Simulation summary

A surface W atom (bonded to H and 10 W, and to C of the adsorbate; 0.1 Å above the adsorbate-free surface's top heavy atom; one of 2 alike) beside reacted SiH3(NiPr2) (split into C6H16NSi (on W) and H (on W)) on clean W(110) surface (coverage 0.88 per nm²) was studied in r2SCAN on r2SCAN+rVV10 geometries (remark: other products may be lower), where its W Bader charge (ground state) equals 0.43 e, its net Bader charge of the core-ionized tungsten atom, core-hole charge included equals -0.16 e and its CLS_max − CLS_min for W 4f7/2 over like atoms (initial state) equals 0.10 eV.